First-principles data

## dried amorphous SiO₂ substrate with exposed, strained silicon sites and 1.4 × 10¹⁴ free OH groups per cm², C atom (bonded to 2 H and 2 C; C-C 1.52 to 1.54 Å) of intact adsorbed BuPO3H2, adsorbed at an areal density of 0.69/nm²
PBEsol ΔSCF on r²SCAN+rVV10 geometries results
remark: its lab check passed, but had no case like this; one small patch, and a learned potential made the glass; the surface is metastable, as it has a lower form; at best metastable, as a reacted form is lower
C 1s BE (vs. E_vac of the adsorbate-free surface, one-point calibration to experiment): 291.33 eV

## β-Si₃N₄(0001) (6.0 NH₂/nm², 6.0 NH/nm²), C atom (in C2H6Al; bonded to 3 H and Al; one of 2 alike) of the adsorbed product of the step N-H* + AlMe3 → N-AlMe2* + CH4, adsorbed at an areal density of 0.67/nm²
r²SCAN ΔSCF on r²SCAN+rVV10 geometries results
remark: its lab check passed, but had no case like this; the product may have lower forms
C 1s BE (vs. E_vac of the adsorbate-free surface, one-point calibration to experiment): 286.84 eV

## clean AlN(10-10) slab, C atom (in C2H6Al; bonded to 3 H and Al) of reacted AlMe3 (split into C2H6Al (on Al and N) and CH3 (on Al)), adsorbed at an areal density of 1.08/nm²
r²SCAN ΔSCF on r²SCAN+rVV10 geometries results
remark: its lab check passed, but had no case like this; other products may be lower
C 1s BE (vs. E_vac of the adsorbate-free surface, one-point calibration to experiment): 288.66 eV

## bixbyite (Ia-3) In₂O₃ with a hydroxylated (111) face carrying bridging OH at an areal density of 3.4 nm⁻², C atom (in CH3O3S; bonded to 3 H and S) of the adsorbed product of the step OH* + MeSO3H → O3SMe* + H2O, adsorbed at an areal density of 0.56/nm²
PBEsol ΔSCF on r²SCAN+rVV10 geometries results
remark: its lab check passed, but had no case like this; the product may have lower forms
C 1s BE (vs. E_vac of the adsorbate-free surface, one-point calibration to experiment): 290.76 eV

## bare CoSi2(111), ending in a Si-Co-Si trilayer, C atom (bonded to 3 H and C; one of 4 alike) of intact adsorbed Si(OEt)4, coverage 0.91 per nm²
RPBE ΔSCF on r²SCAN+rVV10 geometries results
remark: its lab check passed, but had no case like this; the hole is probably overscreened in this small cell
binding energy of the C 1s photoemission line (zero at the Fermi level, calibrated using one measured line): 285.16 eV

## α-Al₂O₃ (0001) (hydroxylated, bridging OH: 15.3 nm⁻²), C atom (in C8H10O2Ru; bonded to 3 C and Ru; one of 2 alike) of the adsorbed product of the step Ru(dmbd)(CO)3 → Ru(dmbd)(CO)2* + CO (dmbd = 2,3-dimethylbutadiene), adsorbed at an areal density of 0.73/nm²
r²SCAN ΔSCF on r²SCAN+rVV10 geometries results
remark: its lab check passed, but had no case like this; the product may have lower forms
C 1s BE (vs. E_vac of the adsorbate-free surface, one-point calibration to experiment): 289.83 eV

## bare Ru(0001), C atom (bonded to 3 C and Pt) of intact adsorbed Pt(MeCp)Me3, coverage 0.99 per nm²
r²SCAN ΔSCF on r²SCAN+rVV10 geometries results
remark: its lab check passed, but had no case like this; partly dissociated, with a bond stretched by over 18%; at best metastable, as a reacted form is lower
binding energy of the C 1s photoemission line (zero at the Fermi level, calibrated using one measured line): 284.46 eV

## clean Ir(111) surface, C atom (in C5H5; bonded to H and 2 C, and to Ir of the surface; C-C 1.49 Å, C-surface Ir 2.11 Å) of the adsorbed product of the step RuCp2 → Ru(C5H5)* + C5H5*, adsorbed at an areal density of 0.98/nm²
RPBE ΔSCF on r²SCAN+rVV10 geometries results
remark: its lab check passed, but had no case like this; the product may have lower forms
binding energy of the C 1s photoemission line (zero at the Fermi level, calibrated using one measured line): 283.98 eV

## bare Si(100), with buckled dimers (p(2×2)), C atom (bonded to 2 H, C and Al; C-C 1.52 Å, C-Al 2.03 Å) of intact adsorbed AlEt3, coverage 0.85 per nm²
r²SCAN ΔSCF on r²SCAN+rVV10 geometries results
remark: its lab check passed, but had no case like this; at best metastable, as a reacted form is lower
C 1s BE (vs. E_vac of the adsorbate-free surface, one-point calibration to experiment): 288.03 eV

## gaseous tert-butylhydrazine (tBuNHNH2), C atom (bonded to 3 H and C; one of 3 alike), isolated molecule
RPBE ΔSCF on r²SCAN+rVV10 geometries results
EB(C 1s) (E_vac = 0, calibrated to one experimental line): 290.18 eV
EB(C 1s) − EB(C 1s of C bonded to 4 H in gas-phase CH₄): -0.66 eV

## pristine p(2×2)-reconstructed Ge(100) with buckled dimers, C atom (in C2H6Ga; bonded to 3 H and Ga; one of 2 alike) of reacted GaMe3 (split into C2H6Ga (on Ge) and CH3 (on Ge)), adsorbed at an areal density of 0.78/nm²
r²SCAN ΔSCF on r²SCAN+rVV10 geometries results
remark: its lab check passed, but had no case like this; other products may be lower
C 1s BE (vs. E_vac of the adsorbate-free surface, one-point calibration to experiment): 288.66 eV

## Mo(110)-(2×1)-O (θ = 1/2, 3-fold hollow sites), C atom (bonded to 3 H and Al; one of 2 alike) of intact adsorbed AlMe3, adsorbed at an areal density of 0.89/nm²
r²SCAN ΔSCF on r²SCAN+rVV10 geometries results
remark: its lab check passed, but had no case like this; at best metastable, as a reacted form is lower
binding energy of the C 1s photoemission line (zero at the Fermi level, calibrated using one measured line): 283.02 eV

## clean TiN(100) slab, C atom (bonded to 2 H, C and S) of intact adsorbed BuSH, adsorbed at an areal density of 0.86/nm²
RPBE ΔSCF on r²SCAN+rVV10 geometries results
remark: its lab check passed, but had no case like this; the hole is probably overscreened in this small cell
binding energy of the C 1s photoemission line (zero at the Fermi level, calibrated using one measured line): 286.38 eV

## clean W(110) surface, C atom (bonded to H and 2 C, and to W of the surface; C-C 1.45 to 1.46 Å, C-surface W 2.19 Å; one of 2 alike) of intact adsorbed pyridine, adsorbed at an areal density of 0.88/nm²
RPBE ΔSCF on r²SCAN+rVV10 geometries results
remark: its lab check passed, but had no case like this
binding energy of the C 1s photoemission line (zero at the Fermi level, calibrated using one measured line): 283.99 eV

## bare, unpassivated (101) surface of the anatase polymorph of TiO₂, C atom (in C5HF6O2; bonded to 3 F and C; one of 2 alike) of reacted hexafluoroacetylacetone (enol) (split into C5HF6O2 (on Ti) and H (on O)), adsorbed at an areal density of 0.86/nm²
HSE06 ΔSCF on r²SCAN+rVV10 geometries results
remark: its lab check passed, but had no case like this; other products may be lower
C 1s BE (vs. E_vac of the adsorbate-free surface, one-point calibration to experiment): 297.93 eV

## pristine (010) facet of Pnma NiSi (smallest lattice constant b), C atom (in C10H10Ru; bonded to 2 C and Ru, and to Si of the surface) of reacted RuCp2 (rearranged), adsorbed at an areal density of 0.89/nm²
PBEsol ΔSCF on r²SCAN+rVV10 geometries results
remark: its lab check passed, but had no case like this; the thin slab distorts; the surface is metastable, as it has a lower form; other products may be lower
binding energy of the C 1s photoemission line (zero at the Fermi level, calibrated using one measured line): 284.66 eV